DFT results

Compound & System & Theory & H–H separation in the transition state (bond formed in the reaction) [Å] & TS bond length of the new Si-O bond [Å] & Saddle-point distance R(O···H) of the bond broken in the reaction [Å] & Saddle-point distance R(Si···H) of the bond broken in the reaction [Å] & Lower bound on the imaginary frequency of the transition state [cm⁻¹] \\
\hline
hydroxylated α-Al2O3(0001) (15.3 bridging OH nm⁻²) & reaction O-SiH3* + H2O → O-SiH2(OH)* + H2 (co-reactant's ligand exchange; following O-H* + SiH3(NiPr2) → O-SiH3* + HNiPr2; the grafted Si is bonded to one O of the surface), 1.37 nm² supercell & r²SCAN+rVV10 & 1.24 & 1.78 & 1.08 & 1.99 & 897 \\